[DD-PBE0 on HSE06 geometries] AlN, Cd_Al defect, charge +1, spin 1, about C1 symmetry, nucleus: Al with 4 N at 1.87 to 1.89 Å, 1.89 Å from the atom with the most spin, the higher in isotropic coupling's size of 2 such: quadrupole coupling eQVzz/h of ²⁷Al = 4.35 MHz, net spin on the atom (in its Voronoi cell) = -0.001 electrons
[HSE] α-Al2O3 (space group R-3c), Na on Al's site, charge -1, spin 1/2, about C1 symmetry, nucleus: Al with 6 O at 1.84 to 2.01 Å, 1.87 Å from the atom with the most spin: quadrupole coupling eQVzz/h of ²⁷Al = -2.09 MHz, field-gradient asymmetry η = 0.49, net spin on the atom (in its Voronoi cell) = -0.004 electrons, net s spin on the atom (in its PAW sphere) = -0.002 electrons, net p spin on the atom (in its PAW sphere) = -0.004 electrons, net d spin on the atom (in its PAW sphere) = -0.001 electrons